DFT results

With ωB97M-V/SMD//B3LYP-D4, we obtain for the oxidation of the Ge–Si bond in the SiGe cluster model GeH(SiH$_3$)(OH)-SiH$_3$ by HO$_2$⁻ in water (3 additional explicit water molecules, 1 M etchant, stepwise oxidation) (remark: this method missed its lab check; the vibrations don't confirm a saddle) a free energy of the Si–O bond-forming transition state TS1 relative to the isolated reactants at 25 °C of 26.3 kJ/mol.
Calculations on the reaction Ta((CH3)3CN)(CH3NCH2)(N(CH3)2)2* → Ta((CH3)3CN)(N(CH3)2)2* + CH3NCH2* on Si-terminated TaSi2(10-12) with r2SCAN+rVV10//rev-vdW-DF2 (remark: this method puts whole depositions too far uphill) yield an energy change of the surface reaction, each species adsorbed on its own of -1.29 eV.
With ωB97M-V//ωB97X-D3(BJ), we obtain for the gas-phase dissociative ionization e⁻ + Ga(NEt2) → Ga⁺ + NEt2 + 2 e⁻ (remark: not checked against measurements) an E$_{th}$ (thermochemical, 0 K) of 8.95 eV.
With LAK on r2SCAN geometries, we obtain for an O atom (bonded to 2 In, 1 Ga and 1 Zn; 3.43 Å from the defect) at an O vacancy holding one H (charge -1; as H on metal; the missing O was bonded to 1 In, 1 Ga and 1 Zn; nearest metals Ga at 1.4 Å, In at 1.7 Å, Zn at 2.2 Å, Zn at 3.3 Å and In at 3.5 Å) in glassy InGaZnO$_4$ (remark: such values missed their lab check; a learned potential made the glass; metals trap two of the electrons, and in HSE06 such forms are almost never as stable as charge +1) a nuclear quadrupole coupling constant C_Q of ¹⁷O of 3.51 MHz.
Calculations on the gas-phase reaction BH → B + H with r2SCAN-D4//PBE0-D3(BJ) (remark: not checked against measurements; the program warned about an electronic state) yield a bond dissociation enthalpy at 298 K of 332.6 kJ/mol.
With transition-state theory on ωB97M-V//r2SCAN+rVV10, we obtain for the reaction [C2H3O2]* + Hf(NMe2)4 → NMe2* + [C2H3O2]Hf(NMe2)3 (Hf(NMe2)4 = tetrakis(dimethylamido)hafnium) at a full inhibitor layer of acetic acid (bound by AcOH + OH* → C2H3O2* + H2O; 3.4 per nm²), less one molecule per cell, on amorphous SiO2 with 4.1 OH per nm² (1.45 nm² cell, gas at 10 Pa) (remark: not checked against measurements; an unconfirmed saddle; one patch of a glass that a learned potential made; the slab has a lower form; with estimated vibrations) a log10 of the net rate per site in s⁻¹ at 150 °C, ignoring competing reactions of 3.0, a log10 of the net rate per site in s⁻¹ at 250 °C, ignoring competing reactions of 1.4 and a log10 of the net rate per site in s⁻¹ at 350 °C, ignoring competing reactions of 0.4.
Calculations on CH$_3$CH$_2$CH$_3$* ⟶ CH$_3$CH$_2$CH$_2$* + H* at the Al-terminated (110) facet of γ-phase TiAl with rev-vdW-DF2 yield a breaking C-H bond distance at the TS of 1.56 Å, an imaginary frequency of the transition state (magnitude, rigid slab) of 1338 1/cm, a Bader charge on the adsorbate in the transition state (net) of -0.73 e and a change in forward activation energy on including zero-point energy of -0.18 eV.
With r²SCAN, we obtain for AlN in the flat-layer P6_3/mmc-type hexagonal structure (planarity imposed), with Ca on 8.33% and Si on 8.33% of cation sites (epitaxial constraint: wurtzite-phase (0001), biaxial strain 0%, single quasirandom configuration, Al$_{40}$Ca$_4$Si$_4$N$_{48}$) (remark: not checked against measurements) an energy relative to the wurtzite film of 472.4 meV per formula unit.
With transition-state theory on rev-vdW-DF2//r2SCAN+rVV10 (no better than guessing on published processes), we obtain for the initial uptake of bis(ethylcyclopentadienyl)ruthenium after the inhibitor aniline (100 Pa; a layer with a one-molecule gap in each cell wherever it stays) on bare Cu(111) vs. methylated a-SiO$_2$ as a SiOCH model (2.8 nm⁻² Si-CH$_3$, 1.4 nm⁻² OH) (10 Pa precursor partial pressure) (remark: this method missed its lab check on sticking probabilities; first steps on ideal surfaces, not a film's selectivity; one patch of a glass that a learned potential made; the limits are for a further step that takes 1 s or no time; the slab may have a lower form; this approach missed its lab check on selectivity; uptake on Cu(111) is rough; uptake on SiOCH is rough) a lower bound on the orders of magnitude by which uptake is faster on Cu(111) than on SiOCH at 150 °C of 12.1, a lower bound on the orders of magnitude by which uptake is faster on Cu(111) than on SiOCH at 250 °C of 11.2, a lower bound on the orders of magnitude by which uptake is faster on Cu(111) than on SiOCH at 350 °C of 8.9, an upper end of the range of log10(rate on Cu(111) / rate on SiOCH) for uptake at 150 °C of 17.2, an upper end of the range of log10(rate on Cu(111) / rate on SiOCH) for uptake at 250 °C of 13.0 and an upper end of the range of log10(rate on Cu(111) / rate on SiOCH) for uptake at 350 °C of 10.4.
Calculations on gas-phase H$_2$O activation by Co(CO)$_2$(NO) through oxidative addition to yield CoH(OH)(CO)$_2$(NO) with PW6B95-D3(BJ)//ωB97X-D3(BJ) (remark: the same calculation in ωB97M-V missed its lab check on activation energies; spin-contaminated) yield a Δ‡H at 298 K (singlet PES, referenced to separated reactants) of 147.4 kJ/mol.
With r2SCAN+rVV10, we obtain for C on S's site in free-standing monolayer 1T-HfS2 (remark: one charge is never the lowest in HSE06 (negative U); such values missed their lab check) a (−1/−2) defect level above the top of the valence band of 0.98 eV, a (−1/−2) defect level below the bottom of the conduction band of 0.64 eV and a CTL (-1/-2) w.r.t. vacuum of -5.73 eV.
With optB88-vdW//rev-vdW-DF2, we obtain for N$_2$/TiN(100) with mixed N/Ti termination (remark: the same calculation in rev-vdW-DF2 missed its lab check on binding energies) a harmonic free energy of adsorption at 10 Pa and 200 °C of 0.54 eV, a harmonic free energy of adsorption at 10 Pa and 300 °C of 0.75 eV and a harmonic free energy of adsorption at 10 Pa and 400 °C of 0.96 eV.
With r2SCAN+rVV10, we obtain for WCl6 adsorbed on Ru(0001), with a quarter layer of O in hcp hollows (2×2) (coverage 0.99 per nm², reacted: split into WCl4 (on O and Ru) and 2 × Cl (on Ru), 2 W-Cl bonds opened) a nonlocal vdW term of the adsorption energy of -1.25 eV.
Calculations on heavily sulfur-doped ZnO (P63mc, 2.78% of the oxygen replaced, 1.2×10²¹ dopant atoms/cm³) (periodically repeated neutral dopants, lattice constants fixed at the undoped r2SCAN values, no SOC) with LAK on r2SCAN geometries (remark: not checked against measurements) yield a calculated E$_C$ − E$_V$ of the undoped host of 1.465 eV and a calculated lowest unoccupied minus highest occupied band energy in the doped supercell over the k-point set of 1.481 eV.
Calculations on the gas-phase ion-pair formation e⁻ + FeCp(SiH3)(CO)2 → FeCp(CO)2⁺ + SiH3⁻ + e⁻ with B2GP-PLYP-D3(BJ)//ωB97X-D3(BJ) (remark: not checked against measurements; the double hybrid and the other functionals disagree) yield an E$_{th}$ (thermochemical, 0 K) of 9.70 eV.
Calculations on silicon atoms randomly occupying molybdenum lattice sites in cubic Mo$_3$Si (space group Pm$\bar{3}$n) (c = 3.1/100 per lattice site, or 4% relative to Mo sites only) with PBEsol yield a smallest nearest-neighbour separation between silicon atoms of 2.52 Å, a d$_{min}$(Si–Mo) of 2.35 Å and a smallest nearest-neighbour separation between molybdenum atoms of 2.40 Å.
With r²SCAN, we obtain for Ni at the Cu(111)/β-Si$_3$N$_4$(0001) coincidence interface (1 solute per 0.50 nm², 9:1 surface unit cell match, twist angle 0°, Si$_3$N$_4$ strain -0.3% and -0.3%) (remark: not checked against measurements; an idealized interface, with no sites tried inside the Si3N4; the conductor would break within itself first; the fracture surfaces are metastable; includes a transfer of charge that parted faces wouldn't have) an E$_{seg}$^FS, solute from a bulk substitutional site in Cu to the Si$_3$N$_4$ fracture surface (negative = binding) of 0.22 eV.
With r²SCAN, we obtain for a molybdenum atom occupying a hafnium lattice site (Mo$_{Hf}$) in monoclinic HfO$_2$ (space group P2$_1$/c) (net charge +2 e) a Mo–O distance (7th nearest O atom) of 2.23 Å and a bond-stretching force constant k between Mo and its 7th closest O atom of -2.3 eV/Å².
With HSE06 + transition-state theory with r2SCAN prefactors, we obtain for V_O defect in amorphous In-Ga-Zn oxide, In/Ga/Zn = 1/4/1 (mean of the samples) (remark: a learned potential made the glass; not checked against measurements) a log10 of the defect diffusion coefficient in cm²/s for charge state +2 at 100 °C of -21.7, a log10 of the defect diffusion coefficient in cm²/s for charge state +2 at 200 °C of -17.5, a log10 of the defect diffusion coefficient in cm²/s for charge state +2 at 300 °C of -14.7 and a log10 of the defect diffusion coefficient in cm²/s for charge state +2 at 400 °C of -12.8.
Experimentally, MoSi2 (MoSi2 type, I4/mmm) at ambient pressure has a = 3.203, c = 7.887 Å. With RPBE, we obtain for tetragonal MoSi$_2$ (space group I4/mmm) (C11b structure, at a fixed hydrostatic pressure of 8 GPa) a lattice constant a of 3.187 Å and a c of 7.816 Å.
Calculations on an isolated Rh adatom on Rh(111) with 0.25 ML of Ni substituted into the surface layer with RPBE (remark: not checked against measurements; the program warned about an electronic state; functionals disagree on its spin; the added element's arrangement is assumed) yield an E$_a$ for hopping along the fast-diffusion direction of 0.182 eV.
Calculations on the aqueous conversion of [Ta(C3H7NO2)(OH)5] (octahedral, singlet, ligand bound by 1 carboxyl O, protonated at amine N) to [TaO(C3H7NO2)(OH)3(H2O)] (octahedral, singlet, ligand bound by 1 carboxyl O, protonated at amine N) (balanced by liquid water; ligand, in any protonation state: β-alaninate) with LC-ωPBE-D3(BJ)/SMD//B3LYP-D4 with no outer waters (remark: not checked against measurements) yield a ΔG°(25 °C) of 6.6 kJ/mol.
With r2SCAN on r2SCAN+rVV10 geometries, we obtain for a surface Mo atom (bonded to O and 10 Mo, and to C and Ru of the adsorbate; 1.2 Å below the adsorbate-free surface's top heavy atom; one of 2 alike) beside reacted tricarbonyl(2,3-dimethylbutadiene)ruthenium (split into C8H10O2Ru (on Mo and O) and CO (on Mo)) on Mo(110)-(2×1) with 0.5 ML of O in threefold hollow sites (coverage 0.89 × 10¹⁴ cm⁻²) (remark: other products may be lower) an initial-state Bader charge of Mo (no core hole) of 0.44 e, a final-state Bader charge of Mo, including the core-hole charge of -0.04 e and a range of initial-state Mo 3d5/2 core-level shifts among like atoms (max − min) of 0.17 eV.
With a collision-limit estimate on CCSD(T)//PBE0-D3(BJ) with Lindemann falloff, we obtain for the gas-phase reaction CHCCHCCHCHO → CHCCHCCH + HCO (remark: not checked against measurements) a log10 of the upper limit to the rate constant in s⁻¹ at 300 °C in 100 Pa of N$_2$ of -7.6.
Calculations on the bound C–vacancy pair, with the vacancy on the Ni site, in cubic Ni$_3$Si (space group Pm$\bar{3}$m) (C in 5-fold Ni coordination) with r²SCAN yield a C vibrational energy ħω (lowest of three modes, frozen host lattice) of 58 meV, a C vibrational energy ħω (middle of three modes, frozen host lattice) of 101 meV and a vibrational quantum hν of C in a rigid host (stiffest of three modes) of 101 meV.
Calculations on a pair of neutral Li and Si atoms in vacuum (lowest electronic state identified) with scalar-relativistic r2SCAN yield an energy of the highest occupied orbital at an internuclear distance of 0.05 Å of -8.18 eV, an energy of the highest occupied orbital at an internuclear distance of 0.07 Å of -7.92 eV, an energy of the highest occupied orbital at an internuclear distance of 0.1 Å of -7.64 eV, an energy of the highest occupied orbital at an internuclear distance of 0.125 Å of -7.52 eV, an energy of the highest occupied orbital at an internuclear distance of 0.15 Å of -7.46 eV and an energy of the highest occupied orbital at an internuclear distance of 0.2 Å of -7.41 eV.
With binary-encounter-Bethe (BEB) theory on Hartree-Fock orbitals with an ωB97M-V threshold, we obtain for gaseous SnCl2(NMe2)2 (name: dichlorobis(dimethylamido)tin) (remark: not checked against measurements) a total electron-impact ionization cross section Q$_{ion}$(10 eV) of 0.230 Å², a total electron-impact ionization cross section Q$_{ion}$(12 eV) of 0.762 Å², a total electron-impact ionization cross section Q$_{ion}$(15 eV) of 2.76 Å², a total electron-impact ionization cross section Q$_{ion}$(20 eV) of 8.06 Å², a total electron-impact ionization cross section Q$_{ion}$(30 eV) of 16.0 Å² and a total electron-impact ionization cross section Q$_{ion}$(50 eV) of 22.7 Å².
Calculations on the transfer of one nitrogen atom from adsorbed MoN(PF$_3$)$_2$ to the Mo/N-terminated β-Mo$_2$N(001) surface to leave adsorbed Mo(PF$_3$)$_2$ with optB88-vdW//rev-vdW-DF2 (remark: the same calculation in rev-vdW-DF2 missed its lab check) yield an intrinsic activation energy of the surface step, from the adsorbed reactant of 0.46 eV.
Calculations on the gas-phase abstraction Ni(tmeda)Cl2 + H → Ni(tmeda)Cl + HCl (tmeda: tetramethylethylenediamine) with r2SCAN-D4//ωB97X-D3(BJ) (remark: the same calculation in ωB97M-V missed its lab check on transition metals' reaction enthalpies) yield a ΔH of reaction at 298 K of -61.3 kJ/mol.
With ωB97X-D3(BJ), we obtain for gaseous Pd(PF3)2 (name: bis(trifluorophosphine)palladium) a zero-point energy correction of 0.556 eV.
Calculations on CaF2-type CoSi$_2$ with r2SCAN+rVV10//rev-vdW-DF2 yield a formation enthalpy at 298 K including harmonic vibrational contributions of -0.424 eV/atom.
With CCSD(T)//ωB97X-D3(BJ), we obtain for the gas-phase ion-pair formation e⁻ + LaBr3 → LaBr2⁺ + Br⁻ + e⁻ (remark: not checked against measurements) an E$_{th}$ (thermochemical, 0 K) of 7.35 eV.